{"formula": "hexagonal titanium nitride", "sg": "P6_3/mmc, No. 194", "xc": "r²SCAN", "orbital-resolved DOS at EF for Ti 3d (eV⁻¹ per Ti atom)": 0.86, "orbital-resolved DOS at EF for N 2p (eV⁻¹ per N atom)": 0.065}
{"formula": "tetragonal KAuIn3", "sg": "I4mm, No. 107", "xc": "r²SCAN", "orbital-resolved DOS at EF for Au 5d (eV⁻¹ per Au atom)": 0.087, "orbital-resolved DOS at EF for In 5s (eV⁻¹ per In atom)": 0.084, "orbital-resolved DOS at EF for In 5p (eV⁻¹ per In atom)": 0.56}
{"formula": "tetragonal Hf4Co5Zn", "sg": "P4/mmm, No. 123", "xc": "r²SCAN", "orbital-resolved DOS at EF for Hf 5d (eV⁻¹ per Hf atom)": 0.54, "orbital-resolved DOS at EF for Co 3d (eV⁻¹ per Co atom)": 0.30, "orbital-resolved DOS at EF for Zn 3d (eV⁻¹ per Zn atom)": 0.017}
{"formula": "HfMn3Pd12", "sg": "P4/mmm", "xc": "r²SCAN", "orbital-resolved DOS at EF for Hf 5d (eV⁻¹ per Hf atom)": 0.36, "orbital-resolved DOS at EF for Mn 3d (eV⁻¹ per Mn atom)": 0.19, "orbital-resolved DOS at EF for Pd 4d (eV⁻¹ per Pd atom)": 0.61}
{"formula": "tetragonal Sc5CSe4", "sg": "I4/m, No. 87", "xc": "r²SCAN", "orbital-resolved DOS at EF for Sc 3d (eV⁻¹ per Sc atom)": 0.82, "orbital-resolved DOS at EF for C 2p (eV⁻¹ per C atom)": 0.034, "orbital-resolved DOS at EF for Se 4p (eV⁻¹ per Se atom)": 0.042}
{"formula": "tetragonal Sc3Pt2Au", "sg": "P4/mmm, No. 123", "xc": "r²SCAN", "orbital-resolved DOS at EF for Sc 3d (eV⁻¹ per Sc atom)": 0.59, "orbital-resolved DOS at EF for Pt 5d (eV⁻¹ per Pt atom)": 0.22, "orbital-resolved DOS at EF for Au 5d (eV⁻¹ per Au atom)": 0.11}
{"formula": "Fe2IrB", "sg": "Cmcm", "xc": "r²SCAN", "orbital-resolved DOS at EF for Fe 3d (eV⁻¹ per Fe atom)": 0.52, "orbital-resolved DOS at EF for Ir 5d (eV⁻¹ per Ir atom)": 0.41, "orbital-resolved DOS at EF for B 2p (eV⁻¹ per B atom)": 0.16}
{"formula": "monoclinic CrNpOSe2", "sg": "C2/m, No. 12", "xc": "r²SCAN", "orbital-resolved DOS at EF for Cr 3d (eV⁻¹ per Cr atom)": 0.13, "orbital-resolved DOS at EF for Np 6d (eV⁻¹ per Np atom)": 0.030, "orbital-resolved DOS at EF for Np 5f (eV⁻¹ per Np atom)": 0.86, "orbital-resolved DOS at EF for O 2p (eV⁻¹ per O atom)": 0.059, "orbital-resolved DOS at EF for Se 4p (eV⁻¹ per Se atom)": 0.046}
{"formula": "rhombohedral HgMnSe2", "sg": "R-3m, No. 166", "xc": "r2SCAN+rVV10", "orbital-resolved DOS at EF for Hg 5d (eV⁻¹ per Hg atom)": 0.002, "orbital-resolved DOS at EF for Mn 3d (eV⁻¹ per Mn atom)": 0.097, "orbital-resolved DOS at EF for Se 4p (eV⁻¹ per Se atom)": 0.25}
{"formula": "Ca8Pd3Au2", "sg": "Cmmm", "xc": "r²SCAN", "orbital-resolved DOS at EF for Ca 3d (eV⁻¹ per Ca atom)": 0.28, "orbital-resolved DOS at EF for Pd 4d (eV⁻¹ per Pd atom)": 0.067, "orbital-resolved DOS at EF for Au 5d (eV⁻¹ per Au atom)": 0.027}
{"formula": "monoclinic Sc3Zn7Ga4", "sg": "C2/m, No. 12", "xc": "r²SCAN", "orbital-resolved DOS at EF for Sc 3d (eV⁻¹ per Sc atom)": 0.76, "orbital-resolved DOS at EF for Zn 3d (eV⁻¹ per Zn atom)": 0.011, "orbital-resolved DOS at EF for Ga 4s (eV⁻¹ per Ga atom)": 0.020, "orbital-resolved DOS at EF for Ga 4p (eV⁻¹ per Ga atom)": 0.21}
{"formula": "orthorhombic CaAl2", "sg": "Imma, No. 74", "xc": "r²SCAN", "orbital-resolved DOS at EF for Ca 3d (eV⁻¹ per Ca atom)": 0.31, "orbital-resolved DOS at EF for Al 3p (eV⁻¹ per Al atom)": 0.21}